Computed values

(001) Ni$_{4}$Co surface in #87, film 5.2 angstroms in thickness; PBEsol+DMFT; largest persistent d-electron local moment in the paramagnet: 1.792 μB; highest instantaneous on-site magnetic moment of the d electrons: 1.923 μB
Ni$_{5}$O$_{8}$ in #166, $\mathrm{Cl_{O}}$ (3-fold site), substitution level 1/16; PBEsol+DMFT; largest persistent d-electron local moment in the paramagnet: 1.842 μB; highest instantaneous on-site magnetic moment of the d electrons: 1.893 μB